DFT results

tetragonal CoFe₅Ni₂ (I4/mmm), (001)-plane biaxial strain: -2% by PBEsol+DMFT → max. long-lived d moment (PM state) 1.649 μ_B, largest instantaneous d-shell magnetic moment 2.317 μ_B, quasiparticle mass enhancement factor m*/mb 3.280